Computed values

Task: estimate the r2SCAN result for Lu as a dilute alloying solute in β-Ta₂N.
Answer: solution energy of Lu on the Ta site -0.53 eV, ΔH_sol(Lu on Ta site) at saturation 0.90 eV and relaxation volume of Lu on the Ta site 4.3 Å^3